Computed values

Q: What does HSE06 give for the (001) surface of Zr₂BN (Cmcm, no. 63) (d_slab = 12.7 Å) (remark: doubtful: it includes the strain energy of another functional's geometry)?
A: The surface energy is 2.7 J/m².

Task: estimate the HSE12 result for the (11-20) surface of Hf₂GaC (R-3m, no. 166) (d_slab = 9.8 Å) (remark: doubtful: it includes the strain energy of another functional's geometry).
Answer: surface energy 2.6 J/m²

Task: estimate the HSE06 result for the (110) surface of TiNb2CN2 (I4/mmm) (8.7 Å film) (remark: doubtful: it includes the strain energy of another functional's geometry).
Answer: surface energy 1.6 J/m²

Q: What does PBEsol give for the (010) surface of InSb₂Se (P-1, no. 2) (d_slab = 7.0 Å)?
A: The surface energy is 0.1 J/m².